1. the reaction Si2Cl6* → 2 SiCl3* on Ni/Si-terminated NiSi(111) precovered with 2.6 Si per nm², 1.16 nm² cell: optB88-vdW//rev-vdW-DF2 (remark: the same calculation in rev-vdW-DF2 missed its lab check on clean surfaces' barriers; only an estimate, as no saddle converged) activation energy (E$_{a}$) relative to the adsorbed reactant state 1.15 eV, apparent activation energy relative to the gas-phase reactant 0.44 eV
2. gas-phase ion-pair formation e⁻ + Ir(Me-amd)(CO) → Ir(CO)⁺ + Me-amd⁻ + e⁻, Me-amd: N,N'-dimethylacetamidinato: ωB97M-V//ωB97X-D3(BJ) (remark: not checked against measurements; far from the other functionals) thermochemical threshold at 0 K 10.17 eV
3. clean monoclinic ZrO$_{2}$($\bar{1}$11) surface, F atom (in F3Si; bonded to Si, and to Zr of the surface) of reacted SiF4 (split into F3Si (on O and Zr) and F (on Zr)), surface coverage 0.75 nm⁻²: HSE06 ΔSCF on r2SCAN+rVV10 geometries (remark: not checked against measurements; other products may be lower) F 1s binding energy minus that of F bonded to Si in gaseous SiF$_{4}$ -1.71 eV
4. AlAuLa (space group Pnma, orthorhombic), structure optimized with r2SCAN, axes chosen so that a > c > b: r2SCAN meta-GGA Fermi velocity averaged over the Fermi surface 3.58 ×10⁵ m/s
5. underdense amorphous InGaZnO$_{4}$ of density 5.53 g/cm³, O atom (neighbours Ga at 1.86 Å (which has 4 O), Zn at 1.96 Å (4 O), Zn at 2.00 Å (4 O), Zn at 2.24 Å (4 O); 2.81 Å from the defect) at interstitial H (charge -1; as H on metal; nearest metals Zn at 1.6 Å, Ga at 2.0 Å, Zn at 3.0 Å, Zn at 3.1 Å and In at 3.2 Å): HSE06 on r2SCAN geometries (remark: such values missed their lab check; a learned potential made the glass; usually not the lowest form at this charge) ¹⁷O quadrupole coupling constant (C_Q) -2.58 MHz, EFG tensor asymmetry 0.57
6. one CH4 molecule on free-standing monolayer h-BN with a ten-atom hole (two fused rings) whose 8 rim atoms each carry one H, the relaxed defect's two sides differ, and one is called the upper, in its physisorption well on the upper side: HSE06-D3(BJ) on r2SCAN+rVV10 geometries computed band gap at Γ for a periodic sheet of 94 atoms 5.63 eV
7. Zr(NMe2)4 adsorbed on α-cristobalite SiO2(101) with 4.9 Si-CH3 per nm², intact molecule, surface coverage 0.61 nm^-2: r2SCAN+rVV10 adsorbate net charge from Bader analysis 0.01 e, vacuum-level change caused by the adsorbate -0.03 eV
8. copper (space group Fm$\bar{3}$m, cubic), pair of substitutional chlorine (replacing copper) and interstitial oxygen atoms, supercell: 108 sites, separation: 3.02 Å, shared host neighbors: none, Cu neighbors of O: 6: r2SCAN meta-GGA closest O-Cu contact 1.92 Å
9. amorphous Si$_{3}$N$_{4}$ surface with 4.3 NH$_{2}$ nm⁻² and 4.3 NH nm⁻², reaction [C11H19O2]* + Mo(CO)6 → [C11H19O2]Mo(CO)5* + CO at a full inhibitor layer of 2,2,6,6-tetramethyl-3,5-heptanedione (enol) (bound by Hthd + NH2* → C11H19O2* + NH3; 1.7 per nm²), cell footprint 1.16 nm²: rev-vdW-DF2//r2SCAN+rVV10 (remark: not checked against measurements; its edge-sharing tetrahedra may be unusually reactive; one patch of a glass that a learned potential made; the slab has a lower form) transition-state energy referenced to the reactants at infinite separation 1.66 eV, surface reaction barrier starting from the adsorbed state 2.01 eV, ΔE$_{rxn}$ (separated reactants → adsorbed products) 1.26 eV, ΔE, separated reactants → separated products 1.28 eV
10. RuAl(110) (clean surface), surface Ru atom (bonded to 6 Al and 4 Ru, and to C and O of the adsorbate; 0.1 Å above the adsorbate-free surface's top heavy atom; one of 3 alike) beside intact adsorbed dicobalt hexacarbonyl tert-butylacetylene, surface coverage 1.00 nm⁻²: r2SCAN+rVV10 (remark: at best metastable, as a reacted form is lower) Ru-Al bond length (min) 2.54 Å, longest Ru–Al bond length 2.66 Å, shortest Ru–Ru bond length 2.92 Å, max. Ru-Ru bond distance 3.07 Å, Ru(surface)-C(adsorbate) bond distance 2.18 Å, Ru(surface)-O(adsorbate) bond distance 2.24 Å
11. δ-Ga$_{3}$Ni$_{5}$, cell chosen so that a < b: r2SCAN + Boltzmann transport (remark: this method missed its lab check) ρ$_{a}$(373 K), phonon-limited 14.9 micro-ohm cm, electron-phonon resistivity at 373 K along [010] 21.4 micro-ohm cm, c-axis phonon-limited resistivity at 373 K 16.7 micro-ohm cm, direction-averaged phonon-limited resistivity at 373 K 17.2 micro-ohm cm
12. surface reaction cyclo[CH$_{2}$CH$_{2}$CH$_{2}$CHCH]* → cyclo[CH$_{2}$CH$_{2}$CHCHCH]* + H* on a C54-TiSi$_{2}$(111) surface terminated by Si: rev-vdW-DF2 (remark: this method missed its lab check) activation energy (E$_{a}$) relative to the adsorbed reactant state 1.01 eV, apparent activation energy relative to the gas-phase reactant 0.23 eV
13. the bcc Mo(110) / 2 atomic planes of bcc Ta(110) / bcc Mo(110) junction, listed from the bottom up, strained by up to 3.1%, close-packed rows parallel: DFT (PBEsol) (remark: the same calculation in r2SCAN missed its lab check; an idealized interface) work of adhesion W$_{ad}$ at the Ta/upper Mo interface 6.14 J/m2
14. freestanding Hf$_{0.5}$Zr$_{0.5}$O$_{2}$ membrane with (011) faces and 8 cation layers, derived from the monoclinic P21/c polymorph, Hf and Zr ordered on alternate planes, bare slab biaxially strained by -1.5%: one-shot HSE06 on r2SCAN+rVV10 orbitals and geometries (remark: not checked against measurements; the k-mesh can miss a band edge) surface ionization potential on the side where the vacuum level lies higher 7.85 eV, ionisation energy on the lower-vacuum-level side 7.73 eV, electron affinity referenced to the higher of the slab's two vacuum levels 2.37 eV, EA (lower-vacuum-level face) 2.24 eV, computed electronic band gap (counting any surface states) 5.49 eV
15. cubic indium monoarsenide (space group F$\bar{4}$3m, cubic), substitutional Zr on the In site (Zr$_{In}$), defects of charge +1 at 1 × 10²⁰ cm⁻³, no scattering by free electrons or holes: HSE06 (partly with r2SCAN force constants) + T-matrix and Boltzmann transport (remark: the same calculation in r2SCAN missed its lab check on dopants that give free carriers; the defect's scattering is probably a little low) phonon thermal conductivity at 200 K 23.8 W m-1 K-1, phonon thermal conductivity at 400 K 13.2 W m-1 K-1, phonon thermal conductivity at 600 K 8.93 W m-1 K-1
16. product complex of the gas-phase ligand exchange WOCl4 + Al(N(CH3)2)3 → WO(N(CH3)2)Cl3 + Al(N(CH3)2)2Cl, multiplicity = 1: PW6B95-D3(BJ)//ωB97X-D3(BJ) (remark: not checked against measurements) ΔH_298 with respect to the isolated reactants -182.0 kJ mol⁻¹